DFT results

We ran RPBE on rescaled r²SCAN geometries on a free-standing 3.04 nm thick (110) film of NiAl (No. 221) (15 atomic layers thick, top surface covered by an ordered hydrogen overlayer at 8.6 atoms nm⁻², T = 300 K, current ∥ [1-10]) (remark: not checked against measurements) and found that its ballistic conductance per width is 27.7 G₀/nm, its ballistic conductance per cross-sectional area is 0.695 ×10¹⁵ S/m², its ratio to the bulk's ballistic conductance per area is 0.698, its ratio to the bulk's conductivity (at the same constant relaxation time) is 0.557 and its ratio to the clean film's ballistic conductance (along the same crystal direction) is 0.786. When a free-standing 1.27 nm thick (100) film of CoAl (Pm-3m) (9 atomic layers, both faces Al-terminated, 300 K, current along [010]) is calculated with r²SCAN on rescaled PBEsol geometries (remark: not checked against measurements), the ballistic conductance per width is 10.1 G₀/nm, the ballistic conductance per cross-sectional area is 0.617 ×10¹⁵ S/m², the ratio to the bulk's ballistic conductance per area is 1.48, the ratio to the bulk's conductivity (at the same constant relaxation time) is 1.60 and the share of the ballistic conductance in the majority spin channel is 72 %. We ran RPBE on rescaled r²SCAN geometries on a free-standing 1.98 nm thick (110) film of CuAl2 (No. 140) (slab of 19 atomic planes cleaved to leave Al 0.77 Å above the underlying Cu plane on each face, conduction along [001] at 300 K) (remark: not checked against measurements) and found that its ballistic conductance per width (Fermi level shifted by -0.2 eV) is 25.1 G₀/nm, its ballistic conductance per width (Fermi level shifted by -0.1 eV) is 25.7 G₀/nm, its ballistic conductance per width (Fermi level shifted by +0.1 eV) is 27.0 G₀/nm and its ballistic conductance per width (Fermi level shifted by +0.2 eV) is 26.0 G₀/nm. When a free-standing 1.67 nm thick (001) film of NiSi (Pnma) (24 atomic layers, both faces Si-terminated and cut 0.59 Å above the next Ni layer, 300 K, current along [010]) is calculated with PBEsol on rescaled r²SCAN geometries (remark: not checked against measurements; a slightly lower magnetic state may exist), the ballistic conductance per width (Fermi level shifted by -0.2 eV) is 10.3 G₀/nm, the ballistic conductance per width (Fermi level shifted by -0.1 eV) is 10.7 G₀/nm, the ballistic conductance per width (Fermi level shifted by +0.1 eV) is 11.5 G₀/nm and the ballistic conductance per width (Fermi level shifted by +0.2 eV) is 11.1 G₀/nm. We ran RPBE on rescaled r²SCAN geometries on a free-standing 1.14 nm thick (110) film of Cu (No. 225) (thickness 9 ML, temperature 300 K, current direction [001]) (remark: not checked against measurements) and found that its ballistic conductance per width is 13.5 G₀/nm, its ballistic conductance per cross-sectional area is 0.894 ×10¹⁵ S/m², its ratio to the bulk's ballistic conductance per area is 0.851 and its ratio to the bulk's conductivity (at the same constant relaxation time) is 0.751. When a free-standing 0.4 nm thick (0001) film of Co (No. 194) (thickness 2 ML, temperature 300 K, current direction [1-100]) is calculated with RPBE on rescaled PBEsol geometries (remark: not checked against measurements), the ballistic conductance per width (Fermi level shifted by -0.2 eV) is 6.29 G₀/nm, the ballistic conductance per width (Fermi level shifted by -0.1 eV) is 6.72 G₀/nm, the ballistic conductance per width (Fermi level shifted by +0.1 eV) is 6.04 G₀/nm and the ballistic conductance per width (Fermi level shifted by +0.2 eV) is 5.76 G₀/nm. When a free-standing 0.37 nm thick (111) film of TiN (Fm-3m) (3 atomic layers, both faces Ti-terminated, 300 K, current along [10-1]) is calculated with RPBE on rescaled r²SCAN geometries (remark: not checked against measurements), the ballistic conductance per width (Fermi level shifted by -0.2 eV) is 3.09 G₀/nm, the ballistic conductance per width (Fermi level shifted by -0.1 eV) is 4.56 G₀/nm, the ballistic conductance per width (Fermi level shifted by +0.1 eV) is 4.80 G₀/nm and the ballistic conductance per width (Fermi level shifted by +0.2 eV) is 5.22 G₀/nm. We ran DFT (r2SCAN) on a free-standing 0.39 nm thick (100) film of Ir (No. 225) (thickness 2 ML, temperature 300 K, current direction [001]) (remark: not checked against measurements; the relaxation wasn't fully converged; magnetic here, unlike the bulk, perhaps spuriously; functionals differ widely on its moments) and found that its ballistic conductance per width is 10.7 G₀/nm, its ballistic conductance per cross-sectional area is 2.15 ×10¹⁵ S/m², its ratio to the bulk's ballistic conductance per area is 1.06, its ratio to the bulk's conductivity (at the same constant relaxation time) is 0.752 and its share of the ballistic conductance in the majority spin channel is 41 %.